Simulation summary

W2MoSi6 (C222) by PBEsol => lattice parameter along the a axis 4.573 Å, unit cell dimension b 7.930 Å, c lattice constant 6.590 Å, volumetric mass density 8.784 g cm⁻³, avg. NN distance r_NN 2.555 Å, shortest W–neighbor distance in the first coordination shell 2.570 Å